Simulation summary

calcium tungsten oxide (CaWO3) (space group Pm-3m), 6 GPa
functional: AM05
density of states within about 0.2 eV of the Fermi level: 0.312 states/eV per atom

titanium niobium nitride (TiNbN2) (space group P4/mmm)
functional: PBE
density of states within about 0.2 eV of the Fermi level: 0.463 states/eV per atom
mean Fermi velocity: 7.721 10⁵ m/s
energy relative to the P-6m2 structure: -73.74 meV/atom

barium nickel arsenide (BaNi2As2) (space group I4/mmm), 20 GPa
functional: TPSS
density of states within about 0.2 eV of the Fermi level: 0.540 states/eV per atom

Ge3C (space group Pmn21), lattice parameters set to Si3C values
functional: PBE
density of states within about 0.2 eV of the Fermi level: 0.102 states/eV per atom